DFT results

Crystal	Space group	Case	Functional	Remark	Result
Fe-langasite Fe$_{3}$Sr$_{3}$Si$_{2}$SbO$_{14}$	-	Ni-on-Fe substitution, substitution level 1/6	r2SCAN	not the ground state	total magnetic moment per cell 28 Bohr magnetons; maximum spin magnetic moment on a single atom 3.902 Bohr magnetons
cubic Ni$_{2}$B (dinickel boride)	Fm$\bar{3}$m	(110) slab, 8.5 Å thick layer	PET-OMat-S (machine-learned potential)	-	specific surface energy 2.17 J m-2
tetragonal RuCaAsF	P4/nmm	(100) slab, 12.1 Å thick layer	r2SCAN	-	specific surface energy 1.33 J m-2
monoclinic TiZrTe$_{4}$	P2/m	Sc-on-Ti substitution, substitution level 1/4	HSE06+D3(BJ)	-	density of states within about 0.4 eV of the Fermi energy 0.158 states/eV per atom
hexagonal Al$_{3}$CuPd$_{2}$La$_{3}$	P$\bar{6}$2m	-	r²SCAN+SOC	doubtful: it includes the strain energy of another functional's geometry	heat of formation -0.70 eV/atom
orthorhombic NiVNb	Amm2	Ta-on-vanadium substitution (site 1 of 3), substitution level 1/12	BEEF-vdW	-	density of states within about 0.4 eV of the Fermi energy 1.166 states/eV per atom
AgF2	-	(010) film, about 11 Å thick, with Br for the outermost F	PBEsol	-	mean NN distance 2.183 Å; distance between the outermost atomic planes 11.64 Å; distance from a substituted site to the nearest host atom in the film 2.495 Å
orthorhombic Al$_{4}$CrHf	Pmma	(001) slab, 19.7 Å thick layer	HSE06	-	computed E$_{gap}$ 0.00 eV
Sc3Zn2Ga	P4/mmm	-	PBEsol	-	heat of formation -0.48 eV/atom
stannite copper cadmium tin selenide	I$\bar{4}$2m	Ir-on-Sn substitution, substitution level 1/4	r2SCAN	-	cell length a 5.837 Å; c-axis length 11.32 Å; mean distance between the dopant and its 4 nearest neighbours 2.387 Å; change in average atomic volume -1.987 %
kagome-staircase nickel orthovanadate	-	Al-on-vanadium substitution, substitution level 1/4	PBEsol	-	computed highest occupied to lowest unoccupied eigenvalue gap 0.000 eV
trigonal Cu$_{2}$Ag	P3$_{1}$12	(11$\bar{2}$0) slab, 8.4 Å thick layer	HSEsol	doubtful: it includes the strain energy of another functional's geometry	specific surface energy 1.38 J m-2
HfZrIr4Zn2	P4/mmm	Ti substituting for Zr, 1 in 4	SOGGA	doubtful: it includes the strain energy of another functional's geometry	substitutional energy -0.18 eV
orthorhombic Pd$_{4}$Zr$_{3}$P$_{4}$	Immm	Se-on-P substitution (8-fold site), substitution level 1/12	PBEsol	-	density of states within about 0.4 eV of the Fermi energy 0.399 states/eV per atom
Bi2O2Se	I4/mmm	In substituting for Bi, 1 in 10	HSE06	-	computed largest E$_{g}$ near the Fermi energy 1.401 eV; computed highest occupied to lowest unoccupied eigenvalue gap 1.401 eV
Au7Al3	P63mc	Hg substituting for Al, 1 in 12	PBEsol	-	density of states within about 0.4 eV of the Fermi energy 0.281 states/eV per atom